Calculated properties

| compound | symmetry | method | volume-normalised absorption cross-section of a small spherical particle in water over 400–700 nm [μm²/μm³] | volume-normalised absorption cross-section of a small spherical particle in water over 700–1350 nm [μm²/μm³] |
|---|---|---|---|---|
| Hf2SiP3 | P-4m2, tetragonal | r2SCAN meta-GGA | 10 | 5.7 |
| La3Sb2Te | Immm | r2SCAN+rVV10 | 11 | 6.2 |
| AuPt5Sc2 | Pbam, orthorhombic | r2SCAN meta-GGA | 6.9 | 2.7 |
| AlCu | Pmma, orthorhombic | r2SCAN meta-GGA | 7.1 | 3.3 |
| GaAu6Sr2 | Fm-3m, cubic | r2SCAN meta-GGA | 22 | 5.2 |
| ZrLaAs2 | R-3m, rhombohedral | r2SCAN meta-GGA | 12 | 11 |
| Sn2ZnPdSr | P4/nmm, tetragonal | r2SCAN meta-GGA | 21 | 6.4 |
| Ga2Pt2Pd7 | Imm2, orthorhombic | r2SCAN meta-GGA | 16 | 3.7 |
| In6NiMgBa2 | R-3m, rhombohedral | r2SCAN meta-GGA | 15 | 4.0 |
| CuPtCa3 | Pmmn, orthorhombic | r2SCAN meta-GGA | 35 | 7.2 |
| Ga4Zn2Ca3 | C2/m, monoclinic | r2SCAN meta-GGA | 19 | 5.2 |
| Zn3Rh4Si | R-3m, rhombohedral | r2SCAN meta-GGA | 17 | 7.5 |
| YPt3Si | P4mm | r2SCAN meta-GGA | 17 | 4.1 |
| MgCu8In3 | P3m1 | r2SCAN meta-GGA | 13 | 3.4 |
| GaAu3 | Cmcm, orthorhombic | r2SCAN meta-GGA | 16 | 2.8 |
| Pt2Zr | I4/mmm, tetragonal | r2SCAN meta-GGA | 9.4 | 5.2 |